We ran r²SCAN-D4//ωB97X-D3(BJ) on the gas-phase dissociation Ru(OMe)3 → Ru(OMe)2 + OCH3 (remark: not checked against measurements) and found that its bond dissociation energy at 0 K is 2.89 eV.
We ran r²SCAN-D4//ωB97X-D3(BJ) on the gas-phase dissociation PdCp(OH) → PdCp + OH (remark: not checked against measurements; a ground state's spin is unsure; a structure keeps a stray imaginary mode) and found that its bond dissociation energy at 0 K is 3.06 eV.
We ran PBE0-D3(BJ)//ωB97X-D3(BJ) on the gas-phase dissociation SnMe2Cl2 → SnMeCl2 + CH3 (remark: not checked against measurements) and found that its bond dissociation energy at 0 K is 2.81 eV.
We ran B2GP-PLYP-D3(BJ)//ωB97X-D3(BJ) on the reaction NiO(OH)(g) → NiO(g) + OH(g) (remark: not checked against measurements; spin-contaminated) and found that its bond dissociation energy at 0 K is 3.78 eV.
We ran ωB97M-V//ωB97X-D3(BJ) on the reaction Pd(OH)2(g) → Pd(OH)(g) + OH(g) (remark: not checked against measurements) and found that its bond dissociation energy at 0 K is 2.32 eV.
When the gas-phase dissociation W(O)Me → WMe + O is calculated with PBE0-D3(BJ)//ωB97X-D3(BJ) (remark: not checked against measurements), the bond dissociation energy at 0 K is 7.08 eV.
When the gas-phase dissociation WO2(OH)(OtBu) → WO2(OH) + OtBu is calculated with ωB97M-V//ωB97X-D3(BJ) (remark: not checked against measurements), the bond dissociation energy at 0 K is 4.79 eV.
When the dissociation of GeCl3(NCO) into GeCl2(NCO) and Cl in the gas phase is calculated with B2GP-PLYP-D3(BJ)//ωB97X-D3(BJ) (remark: not checked against measurements), the bond dissociation energy at 0 K is 3.84 eV.